According to LAK on r2SCAN geometries, an In atom (bonded to 5 O; 3.24 Å from the defect) at interstitial H (charge -1; as H on metal; nearest metals Ga at 1.8 Å, In at 2.0 Å, Zn at 2.3 Å, Ga at 2.9 Å and In at 3.2 Å) in a-InGaZnO₄ (remark: such values missed their lab check, which had only other elements; a learned potential made the glass; usually not the lowest form at this charge; includes a lasting rearrangement of the glass) has a ¹¹⁵In quadrupolar coupling constant C_Q of 198 MHz.